Calculated properties

At the HSE06 level, a (101)-oriented surface of scheelite strontium tungstate (film thickness 4.9 Å) shows a calculated smallest direct gap of 6.380 eV. According to HSE12, a (010)-oriented surface of CaBiS2Br [C2/m] (film thickness 8.0 Å) has a calculated smallest direct gap of 3.349 eV. At the HSE06+D3 level, CuBiSeTe [R-3m] shows a calculated smallest direct gap of 0.965 eV. At the HSE12 level, a (11-20)-oriented surface of CsKZn2As2 [P-3m1] (film thickness 6.3 Å) shows a calculated smallest direct gap of 1.780 eV. According to r²SCAN, LiBaBi [P6_3/mmc] has a calculated smallest direct gap of 1.074 eV. At the HISS+SOC level, BiIn3S6 [P21/m] shows a calculated smallest direct gap of 2.376 eV. According to r²SCAN, a 2D slab of MoSeTe [Pnnm] (N = 3 layers) has a calculated smallest direct gap of 1.195 eV. At the GLLB-SC level, a (11-20)-oriented surface of MgBeSe2 [P3m1] (film thickness 11.6 Å) shows a calculated smallest direct gap of 5.376 eV. According to LDA, a (010)-oriented surface of Ga3Al2N2Sb3 [Cm] (film thickness 3.8 Å) has a calculated smallest direct gap of 1.576 eV. At the HISS+SOC level, the (10-11) surface of SrOs2O6 [P-31m] (10.2 Å film) shows a calculated smallest direct gap of 0.326 eV. According to r²SCAN, a (100)-oriented surface of AcZnAsO [P4/nmm] (film thickness 6.2 Å) has a calculated smallest direct gap of 1.054 eV. At the PBEsol level, the (110) surface of Pb3Se2Te [P2/m] (7.6 Å film) shows a calculated smallest direct gap of 0.805 eV. According to HSE06, a (100)-oriented surface of ordered Mg0.5Zn0.5Se [Pmn2_1] (film thickness 10.2 Å) has a calculated smallest direct gap of 3.240 eV. At the HSE12 level, a 2D slab of InGeTe [R-3m] (N = 2 layers) shows a calculated smallest direct gap of 0.632 eV. At the N12 level, a (11-20)-oriented surface of RbGaSbH [P3m1] (film thickness 6.5 Å) shows a calculated smallest direct gap of 1.101 eV. According to OFR2, MgB2S4 [I4/m] has a calculated smallest direct gap of 2.454 eV. At the HSE06 level, a (11-20)-oriented surface of Pb2CdSn2S5 [R-3m] (film thickness 6.1 Å) shows a calculated smallest direct gap of 0.553 eV. At the HISS level, a (110)-oriented surface of Ti2Pt2InBi [I-42d] (film thickness 4.4 Å) shows a calculated smallest direct gap of 0.447 eV. At the HISS level, AgCuO2 [P2_1/c] shows a calculated smallest direct gap of 1.820 eV. According to HSE06, a (100)-oriented surface of MgSbSe2I [C2/m] (film thickness 6.6 Å) has a calculated smallest direct gap of 1.626 eV. As measured, BAs (F-43m) has a smallest direct gap of 4.12 eV (298 K, ellipsometry). According to r²SCAN, cubic boron arsenide [F-43m] has a calculated smallest direct gap of 3.439 eV. According to PBEsol, aluminum monoxycarbide (Al2CO) [I-42d] has a calculated smallest direct gap of 2.205 eV. At the sX-LDA level, Hf2Pt2S3Se5 [Cm] shows a calculated smallest direct gap of 0.821 eV and a hole mass (harmonic mean over directions) of 0.584 m_e. At the MS0 level, a (11-20) thin film of NaAcTe2 (thickness ≈ 9 Å, indexed as {110} in the underlying cubic cell, Bi substituted for the outermost Ac) shows a calculated smallest direct gap of 1.465 eV. At the HSE12 level, a (010)-oriented surface of Ta2Se3 [P2_1/m] (film thickness 5.0 Å) shows a calculated smallest direct gap of 1.195 eV. At the PBEsol level, Al2AsBi [I-42d] shows a calculated smallest direct gap of 0.627 eV. According to HSE06, a (010)-oriented surface of ordered Hg0.5Zn0.5S [Pna2_1] (film thickness 15.9 Å) has a calculated smallest direct gap of 2.142 eV. At the WC level, a (010)-oriented surface of Pb3SSe2 [P2_1/m] (film thickness 8.5 Å) shows a calculated smallest direct gap of 1.247 eV. At the HSE12 level, a (001)-oriented surface of potassium hexafluoroarsenate (KAsF6) [C2/m] (film thickness 8.4 Å) shows a calculated smallest direct gap of 9.258 eV. At the r2SCAN+rVV10+SOC level, Tl2Cu2HfSe4 [C2/m] shows a calculated smallest direct gap of 0.487 eV. According to r2SCAN+SOC, HgGa4P4Se [R3m] has a calculated smallest direct gap of 1.101 eV. According to HSE06, the (010) surface of CuNiSbS3 [P212121] (7.4 Å film) has a calculated smallest direct gap of 1.320 eV.